PBE+D3(BJ) run on KBiO2 in R-3m finished: hole mass (harmonic mean over directions) = 2.103 m_e, shear modulus (Hill average) = 40.17 GPa, Young's modulus (Hill average) = 101.5 GPa, elastic constant C11 = 140.8 GPa, elastic constant C12 = 47.12 GPa
GGA-PBE run on PZT 50/50 in #87 (remark: doubtful) finished: hole mass (harmonic mean over directions) = 0.736 m_e
GGA-PBEsol run on CdZnSe2 in Cm, -0.8% biaxial strain in the (001) plane finished: hole mass (harmonic mean over directions) = 0.204 m_e, energy relative to the unstrained cell = 0.913 meV/atom, mean in-plane stress, positive in tension = -0.618 GPa
optB88-vdW run on SnSi₂C₃ in #156 finished: hole mass (harmonic mean over directions) = 0.502 m_e
r²SCAN run on LaScTa2O8 in Cm finished: hole mass (harmonic mean over directions) = 4.204 m_e
GGA-PBE run on LiPC₂O₆ in #155 (remark: doubtful) finished: hole mass (harmonic mean over directions) = 3.364 m_e
GGA-PBE run on cubic caesium antimonide, -2.4% uniaxial strain along [110] (remark: doubtful) finished: hole mass (harmonic mean over directions) = 0.630 m_e
DFT-LDA run on ScTaCl₈ in #3 (remark: doubtful) finished: hole mass (harmonic mean over directions) = 1.547 m_e
DFT-LDA run on BePbF₄ in #62, at 0.5 GPa (remark: doubtful) finished: hole mass (harmonic mean over directions) = 2.761 m_e
GLLB-SC run on high tridymite (silicon dioxide) (remark: doubtful) finished: hole mass (harmonic mean over directions) = 1.593 m_e
GGA-PBE run on NaLiTa2Se6 in R3 finished: hole mass (harmonic mean over directions) = 0.577 m_e
LAK run on Ba₂ZrTiO₆ in #25, +1.5% uniaxial strain along [001] (remark: doubtful) finished: hole mass (harmonic mean over directions) = 1.399 m_e
DFT-LDA run on AlB₅N₄P₂ in #8 (remark: doubtful) finished: hole mass (harmonic mean over directions) = 0.443 m_e
r²SCAN+D3(BJ) run on tetraphosphorus pentasulfide in #11, +1.5% uniaxial strain along [001], other dimensions held (remark: doubtful) finished: hole mass (harmonic mean over directions) = 2.087 m_e
r²SCAN run on calcium fluoride in #58 finished: hole mass (harmonic mean over directions) = 4.647 m_e
GGA-PBE run on W2MoO9 in Cmmm, +0.75% uniaxial strain along [010] (remark: doubtful: the gap is so narrow that the bands may be inverted) finished: hole mass (harmonic mean over directions) = 1.917 m_e
DFT-LDA run on Ga3AlAs3Sb in Pmm2 (remark: doubtful: the gap is so narrow that the bands may be inverted) finished: hole mass (harmonic mean over directions) = 0.052 m_e
vdW-DF-C09 run on tin monoselenide in #63 (remark: doubtful) finished: hole mass (harmonic mean over directions) = 0.142 m_e [experiment: SnSe (orthorhombic, Pnma): hole mass = 0.15 m_e (density-of-states)]
LAK run on TiO2 in C2/m, on the lattice of ZrO2 (remark: doubtful: a control may not isolate what it is meant to, or may not be quite as described) finished: hole mass (harmonic mean over directions) = 2.185 m_e [experiment: unstrained TiO2 (anatase, I41/amd): hole mass = 0.8 m_e (298 K)]
r²SCAN run on MgCa₂TeO₆ in #225 (remark: doubtful) finished: hole mass (harmonic mean over directions) = 1.085 m_e
GGA-PBE run on Y2ScInN4 in Pmmm, +2.25% shear strain between [100] and [010] finished: hole mass (harmonic mean over directions) = 0.361 m_e, energy relative to the unstrained cell = 2.687 meV/atom, shear stress = 2.809 GPa
GGA-PBEsol run on CHf3O8 in R3m (remark: doubtful) finished: hole mass (harmonic mean over directions) = 2.098 m_e
GLLB-SC run on GaAlN2 in P3m1, -2% biaxial strain in the (0001) plane finished: hole mass (harmonic mean over directions) = 0.735 m_e
LAK run on CdSn₃O₄ in #99 finished: hole mass (harmonic mean over directions) = 0.823 m_e
PBE+D3(BJ) run on SnSSe in #8, -0.8% biaxial strain in the (001) plane (remark: doubtful) finished: hole mass (harmonic mean over directions) = 0.652 m_e
TASK run on K₂CuSb in #63, +2% biaxial strain in the (001) plane, other dimensions held finished: hole mass (harmonic mean over directions) = 1.893 m_e
SCAN run on ScAlN₂ in #123, +3% shear strain between [100] and [001] finished: hole mass (harmonic mean over directions) = 0.350 m_e, energy relative to the unstrained cell = 6.350 meV/atom, shear stress = 6.766 GPa
r²SCAN run on InGaO₃ in #8, +2% uniaxial strain along [010], other dimensions held finished: hole mass (harmonic mean over directions) = 1.957 m_e
WC run on matlockite (PbFCl) (remark: doubtful) finished: hole mass (harmonic mean over directions) = 0.957 m_e
GGA-PBEsol run on In3GaS6 in R3, -3% biaxial strain in the (0001) plane finished: hole mass (harmonic mean over directions) = 0.560 m_e, energy relative to the unstrained cell = 20.91 meV/atom, mean in-plane stress, positive in tension = -5.290 GPa
PBE+SOC run on silicon disulfide, two-dimensional structure finished: hole mass (harmonic mean over directions) = 0.616 m_e
GGA-PBE run on MgZnO2 in Pm finished: hole mass (harmonic mean over directions) = 0.930 m_e